DFT results

At the BEEF-vdW level, RbLiZnF6 [P312] (uniaxial [0001] strain of +1.5%, laterally clamped) (remark: doubtful: the average over energy may be far from the value at the Fermi level itself, and can even change the other way) shows a DOS within ~0.2 eV of EF of 1.730 states/eV per atom.
According to vdW-DF-cx, BaSrPdAg [Amm2] (biaxially strained by +2% in the (001) plane, cell otherwise fixed) has a DOS within ~0.2 eV of EF of 0.512 states/eV per atom, a mean Fermi speed of 5.003 10⁵ m/s, an E(ε) − E(0) of 6.239 meV/atom and a half-trace of the in-plane stress tensor (compression negative) of 1.597 GPa.
According to GGA-PBEsol, Y6Al2N [Fm-3m] has a DOS within ~0.2 eV of EF of 0.685 states/eV per atom, an arithmetic mean of the Voigt and Reuss shear moduli of 45.75 GPa, a modulus of elasticity (Hill average) of 111.6 GPa, an elastic modulus C11 of 118.5 GPa, an elastic modulus C12 of 40.41 GPa and an elastic modulus C44 of 50.84 GPa.
According to r²SCAN, Zn2Cu [P4/nmm] ((001) plane strained biaxially by -1.2%) has a DOS within ~0.2 eV of EF of 0.206 states/eV per atom and a half-trace of the in-plane stress tensor (compression negative) of -0.733 GPa.
According to HSE, Zr2BC [Amm2] has a DOS within ~0.2 eV of EF of 0.263 states/eV per atom, a mean Fermi speed of 5.908 10⁵ m/s, an arithmetic mean of the Voigt and Reuss shear moduli of 161.7 GPa, a modulus of elasticity (Hill average) of 384.2 GPa, a Poisson's ratio (Hill) of 0.188 and a longitudinal wave velocity of the polycrystalline aggregate of 7.874 km/s.
According to HSE, CdZnPb2As4 [I-4] has a DOS within ~0.2 eV of EF of 0.015 states/eV per atom.
At the r2SCAN+rVV10 level, La2Ir2Zn [Immm] shows a DOS within ~0.2 eV of EF of 0.636 states/eV per atom.
According to HSE, Pt2Ga2Al [P-3m1] (fixed Ni2Ga2Al cell) has a DOS within ~0.2 eV of EF of 0.136 states/eV per atom.